First-principles data

At the r²SCAN level, Fe$_{6}$SrSb (space group P4/nmm, No. 129) shows a formation energy per atom of -0.05 eV/atom.
At the r²SCAN level, Al$_{14}$Au$_{9}$Sm$_{2}$ (space group I4/mmm, No. 139) shows a ρ of 8.64 g cm⁻³ and a DOS(E$_{F}$) of 0.33 per eV per atom.
According to r²SCAN, Cm$_{2}$Zr$_{2}$O$_{7}$ (space group Fd-3m, No. 227) has a min(E$_{non}$-FM) − E$_{FM}$ of -15.4 meV per magnetic atom.
According to r²SCAN, Ta$_{3}$B (space group Pmmn, No. 59) has a ρ of 15.66 g cm⁻³, a formation energy ΔE$_{cp}$ relative to the most competing phases of 24 meV per atom, a cohesive energy (E$_{coh}$) of 7.96 eV/atom and a DOS(E$_{F}$) of 0.64 per eV per atom.
At the r²SCAN level, AlMnRe$_{4}$B$_{2}$ (space group P-6m2, No. 187) shows a formation energy per atom of -0.06 eV/atom.
At the r²SCAN level, Mo$_{2}$N$_{3}$ (space group Cmc2$_{1}$, No. 36) shows a magnetic moment of 0.00 Bohr magnetons per atom.
According to r²SCAN+rVV10, MgNi4S5 (space group I-4) has a theoretical energy band gap of 0.29 eV.
At the r²SCAN level, the (110) surface of Cs2SbBrCl5 (space group I41/amd) shows an E$_{surf}$ of 0.11 J/m2.
According to r²SCAN, InPd$_{3}$Si$_{4}$ (space group C2/m, No. 12) has a formation energy per atom of -0.30 eV/atom.
At the r²SCAN+U level, ScMoO2 (space group C2/c) (remark: not an altermagnet) shows a maximum spin polarization of the current over all directions of 0.00 %, a largest altermagnetic band splitting of 0.00 eV and an avg. altermagnetic splitting ΔE$_{avg}$ of 0.000 eV.
According to r²SCAN, the (010) surface plane of ReHfPb$_{2}$O$_{6}$ (space group C2/m, No. 12) (remark: perhaps lowered by a distortion) has an E$_{surf}$ of 0.95 J/m2.
At the r²SCAN+rVV10 level, BeHgO$_{2}$ (space group Cccm, No. 66) shows a magnetic moment of 0.00 Bohr magnetons per atom.
According to diffusion Monte Carlo on cohesion (with LDA's fixed nodes, against r²SCAN), K2Na4PI3 (space group P-3m1) has a change in cohesive energy on going from DFT to diffusion QMC of 0.07 eV/atom.
According to r²SCAN+rVV10, AgFe$_{5}$Se$_{2}$ (space group P4mm, No. 99) has a formation energy per atom of -0.07 eV/atom.
According to r²SCAN, the (10-10) surface plane of Co$_{4}$Fe$_{3}$ (space group R-3, No. 148) has an E$_{surf}$ of 2.74 J/m2.
According to r²SCAN, BaZn4O5 (space group Amm2) has a ρ of 6.05 g cm⁻³, a formation energy ΔE$_{cp}$ relative to the most competing phases of 34 meV per atom and a cohesive energy (E$_{coh}$) of 4.07 eV/atom.
According to r²SCAN, NiTiGe (space group R3m, No. 160) has a ρ of 6.86 g cm⁻³, a cohesive energy (E$_{coh}$) of 5.12 eV/atom and a DOS(E$_{F}$) of 0.089 per eV per atom. As measured, NiTiGe (NiTiSi type, Pnma) has a density of 7.11 g/cm³ (293 K, X-ray density, X-ray diffraction).
At the SCAN level, RuGaO$_{4}$ (space group P-42$_{1}$m, No. 113) shows a largest atomic magnetic moment of 1.37 Bohr magnetons, a μ_0M_s of 0.00 T and a min(E$_{non}$-FM) − E$_{FM}$ of -142 meV per magnetic atom.
According to r²SCAN+rVV10, V$_{3}$Sc$_{2}$Sb$_{4}$ (space group P-1, No. 2) has a formation energy per atom of -0.62 eV/atom.
At the r²SCAN+rVV10 level, InGa3S6 (space group Cm) shows a theoretical energy band gap of 2.05 eV.
According to r²SCAN, Ir2SiO6 (space group P21) has a formation energy per atom of -1.55 eV/atom.
According to AFQMC on cohesion (against r²SCAN+rVV10), Y2SnSe4 (space group R-3m) has a change in cohesive energy on going from DFT to auxiliary-field QMC of -0.06 eV/atom.
According to r²SCAN+rVV10, ScLiTe$_{2}$ (space group P-3m1, No. 164) has a magnetic moment of 0.00 Bohr magnetons per atom.
At the r²SCAN level, Rb7Si2O7(NO3) (space group R3) shows a ρ of 3.24 g cm⁻³, a formation energy ΔE$_{cp}$ relative to the most competing phases of 91 meV per atom and a cohesive energy (E$_{coh}$) of 4.28 eV/atom.